Formula, Space group, Method, Result
Ta6Cr5Mn, Immm, DFT-r2SCAN, nearest neighbours (Ta–Mn) 2.66 Å; nearest neighbours (Ta–Cr) 2.67 Å
C4H2KN5O6, P21/c, r2SCAN+rVV10, nearest neighbours (K–O) 2.68 Å
Ca2HfPt4Ga3, P-4m2, DFT-r2SCAN, nearest neighbours (Pt–Ga) 2.50 Å; nearest neighbours (Hf–Pt) 2.65 Å; nearest neighbours (Ca–Ga) 3.17 Å
Cu2NiS3, Cc, DFT-r2SCAN, nearest neighbours (Ni–S) 2.17 Å; nearest neighbours (Cu–S) 2.24 Å
MgAg7In4, P-1, DFT-r2SCAN, nearest neighbours (Ag–Ag) 2.77 Å; nearest neighbours (Mg–Ag) 2.77 Å; nearest neighbours (Ag–In) 2.83 Å
PtAg5, Cm, DFT-r2SCAN, nearest neighbours (Ag–Ag) 2.85 Å; nearest neighbours (Pt–Ag) 2.85 Å
Ba3Sn2As4, P21/c, r2SCAN+rVV10, nearest neighbours (Sn–As) 2.59 Å; nearest neighbours (Ba–As) 3.25 Å
KNa3Cl4, Cmmm, r2SCAN+rVV10, nearest neighbours (Na–Cl) 2.77 Å; nearest neighbours (K–Cl) 2.99 Å